{"formula": "wurtzite InN", "sg": "P63mc", "case": "interstitial Ta", "xc": "r2SCAN meta-GGA", "r_min(Ta–N), charge state q = +5 [angstrom]": 1.95}
{"formula": "InAl7N8", "sg": "Cm, #8", "case": "Ta interstitial, an ordered alloy", "xc": "DD-RSH-CAM", "remark": "this charge state isn't settled", "r_min(Ta–N), charge state q = -1 [angstrom]": 2.12}
{"formula": "hexagonal BN", "case": "Ta at the B position", "xc": "HSE06 hybrid DFT", "r_min(Ta–N), charge state q = +2 [angstrom]": 1.86, "displacement of Ta from the lattice site in charge state +2 [angstrom]": 1.08, "r_min(Ta–N), charge state q = +1 [angstrom]": 1.90, "displacement of Ta from the lattice site in charge state +1 [angstrom]": 1.15, "r_min(Ta–N), charge state q = 0 [angstrom]": 1.95, "displacement of Ta from the lattice site in charge state 0 [angstrom]": 1.27}
{"formula": "YAl3N4", "sg": "Cm, #8", "case": "Ta interstitial, an ordered alloy", "xc": "r2SCAN meta-GGA", "remark": "the guest may have taken a host atom's site; this charge state isn't settled", "r_min(Ta–N), charge state q = +5 [angstrom]": 1.89, "r_min(Ta–N), charge state q = +4 [angstrom]": 1.93, "r_min(Ta–N), charge state q = +3 [angstrom]": 1.94}